With DFT (r2SCAN), we obtain for the (011) surface plane of BaPd2Sn (Pnma) a WF of 1.89 eV.